## Ru (0001), bare, HfCl4 adsorbed on a full inhibitor layer of butanal (bound by butanal → C4H7O* + ½ H2; 3.8 per nm²), less one molecule per cell,, surface cell area 1.57 nm²
r2SCAN+rVV10 results
remark: not checked against measurements; the inhibitors move aside, over an unknown barrier
molecular adsorption energy (negative if bound): -2.58 eV

## amorphous Al₂O₃ surface bearing 7.2 OH groups per nm², Mo(C6H6)2 adsorbed on a full inhibitor layer of (dimethylamino)trimethylsilane (bound by SiMe3(NMe2) + H* → SiC3H9* + C2H7N; 2.7 per nm²), less one molecule per cell,, surface cell area 1.11 nm²
r2SCAN+rVV10 results
remark: not checked against measurements; a structure isn't fully relaxed; one patch of a glass that a learned potential made; the slab has a lower form
molecular adsorption energy (negative if bound): -1.00 eV

## amorphous HfO₂ surface bearing 6.7 OH groups per nm², HfCl4 adsorbed on a full inhibitor layer of butylamine (bound by BuNH2 + OH* → C4H10N* + H2O; 4.2 per nm²), less one molecule per cell,, surface cell area 1.19 nm²
r2SCAN+rVV10 results
remark: not checked against measurements; includes a rearrangement of the surface; one patch of a glass that a learned potential made
molecular adsorption energy (negative if bound): -2.02 eV

## amorphous SiO₂ surface bearing 4.1 OH groups per nm², tetrakis(ethylmethylamido)hafnium adsorbed on a full inhibitor layer of butylphosphonic acid (bound by BuPO3H2 + OH* → PC4H10O3* + H2O; 3.4 per nm²), less one molecule per cell,, surface cell area 1.45 nm²
optB88-vdW//r2SCAN+rVV10 results
remark: not checked against measurements; one patch of a glass that a learned potential made; the slab has a lower form
molecular adsorption energy (negative if bound): -2.12 eV

## amorphous TiO₂ surface bearing 4.1 OH groups per nm², H2 adsorbed on a full inhibitor layer of acetic acid (bound by AcOH + OH* → C2H3O2* + H2O; 4.1 per nm²), surface cell area 1.46 nm²
optB88-vdW//r2SCAN+rVV10 results
remark: r2SCAN+rVV10 missed its lab check on layers' densities and losses; one patch of a glass that a learned potential made
molecular adsorption energy (negative if bound): -0.11 eV

## Mo (110), bare, HfCl4 adsorbed on a full inhibitor layer of acetic acid (bound by AcOH → C2H3O* + O* + ½ H2; 3.9 per nm²), less one molecule per cell,, surface cell area 1.54 nm²
rev-vdW-DF2//r2SCAN+rVV10 results
remark: not checked against measurements
molecular adsorption energy (negative if bound): -2.20 eV

## native oxide of molybdenum, modeled as amorphous MoO₃ with 4.1 OH per nm², MoO2Cl2 adsorbed on a full inhibitor layer of acetylacetone (enol) (bound by Hacac + OH* → C5H7O2* + H2O; 4.1 per nm²), less one molecule per cell,, surface cell area 1.46 nm²
optB88-vdW//r2SCAN+rVV10 results
remark: not checked against measurements; it binds more strongly between the inhibitors; one patch of a glass that a learned potential made; the inhibitor has turned some surface atoms into loose molecules, and may etch
molecular adsorption energy (negative if bound): -0.74 eV

## pristine (100) surface of TiN, TiCl4 adsorbed on a full inhibitor layer of acetylacetone (enol) (bound by Hacac → C5H7O2* + ½ H2; 3.4 per nm²), less one molecule per cell,, surface cell area 1.78 nm²
rev-vdW-DF2//r2SCAN+rVV10 results
remark: not checked against measurements; it binds more strongly between the inhibitors; the adsorbed precursor is ionized, so this holds only at about one per cell
molecular adsorption energy (negative if bound): -0.77 eV

## a-Si₂N₂O (NH₂: 1.7 nm⁻², OH: 3.4 nm⁻², NH: 3.4 nm⁻²), tetrakis(ethylmethylamido)hafnium adsorbed, surface cell area 1.18 nm²
optB88-vdW//r2SCAN+rVV10 results
remark: not checked against measurements; crowded by its periodic images; one patch of a glass that a learned potential made; the slab has a lower form
molecular adsorption energy (negative if bound): -1.58 eV

## amorphous Si₃N₄ surface with 4.3 NH₂ nm⁻² and 4.3 NH nm⁻², methylsilane adsorbed, surface cell area 1.16 nm²
HSE06-D3(BJ)//r2SCAN+rVV10 results
remark: not checked against measurements; one patch of a glass that a learned potential made; the slab has a lower form
molecular adsorption energy (negative if bound): -0.52 eV

## Cu (111), bare, methoxo(methyl)bis(methylcyclopentadienyl)hafnium adsorbed on a full inhibitor layer of 3-hexyne (bound by hexyne → C6H9* + ½ H2; 2.7 per nm²), less one molecule per cell,, surface cell area 1.48 nm²
r2SCAN+rVV10 results
remark: not checked against measurements
molecular adsorption energy (negative if bound): -1.03 eV

## bare W(110), tricarbonyl(2,3-dimethylbutadiene)ruthenium adsorbed, 1.13 nm² cell
rev-vdW-DF2//r2SCAN+rVV10 results
remark: this method missed its lab check on desorption
molecular adsorption energy (negative if bound): -5.03 eV

## amorphous Ta₂O₅ surface bearing 4.7 OH groups per nm², MoO2Cl2 adsorbed on a full inhibitor layer of aniline (bound by aniline + OH* → C6H6N* + H2O; 3.9 per nm²), less one molecule per cell,, surface cell area 1.27 nm²
HSE06-D3(BJ)//r2SCAN+rVV10 results
remark: not checked against measurements; one patch of a glass that a learned potential made; the slab has a lower form
molecular adsorption energy (negative if bound): -0.76 eV

## monoclinic ZrO₂(1̄11), hydroxylated (4.5 bridging OH per nm²), bis(ethylcyclopentadienyl)ruthenium adsorbed on a full inhibitor layer of butanethiol (bound by BuSH + OH* → C4H9S* + H2O; 3.0 per nm²), surface cell area 1.33 nm²
rev-vdW-DF2//r2SCAN+rVV10 results
remark: not checked against measurements
molecular adsorption energy (negative if bound): -0.75 eV